At the r²SCAN level, the (1 0 $\bar{2}$) facet of BaCuSiTe$_{3}$ [Pc] shows a surface energy γ of 0.3 J m-2.
According to r²SCAN, the (311) surface of Th6Cd23 [Fm-3m] has a surface energy γ of 1.0 J m-2.
At the r²SCAN level, the (0001) facet of Li$_{3}$Cu$_{4}$Al$_{2}$ intermetallic [P$\bar{3}$m1] shows a surface energy γ of 0.7 J m-2.
At the r²SCAN+rVV10 level, the (0 1 0) facet of calcium lead selenide (CaPb$_{3}$Se$_{4}$) [Cmmm] shows a surface energy γ of 0.4 J m-2.
At the r²SCAN level, the (1 1 1) facet of calcium copper phosphide (CaCu$_{4}$P$_{2}$) [P2$_{1}$/c] shows a surface energy γ of 0.9 J m-2.
According to r²SCAN, the (11$\bar{2}$2) facet of BaZnGa intermetallic [P$\bar{6}$m2] has a surface energy γ of 0.7 J m-2.
According to r²SCAN, the (1 0 3) facet of NdZnSbO [P4/nmm] (remark: may be polar) has a surface energy γ of 0.8 J m-2.
According to r²SCAN+U, the (1 0 1) facet of strontium gallium phosphide (Sr$_{3}$Ga$_{2}$P$_{4}$) [C2/c] has a surface energy γ of 0.5 J m-2.
According to r²SCAN, the (0 0 1) facet of BaMg$_{10}$Ag$_{2}$ intermetallic [Fmmm] has a surface energy γ of 0.7 J m-2.
According to r²SCAN+rVV10, the (0 1 0) facet of magnesium cadmium zinc sulfide (Mg$_{2}$CdZnS$_{4}$) [Pmn2$_{1}$] has a surface energy γ of 0.6 J m-2.
According to r²SCAN, the (001) surface of CaGa2S4 [Fddd] has a surface energy γ of 0.5 J m-2.
According to r²SCAN, the (001) surface of LuRu2Si2 [I4/mmm] has a surface energy γ of 1.6 J m-2.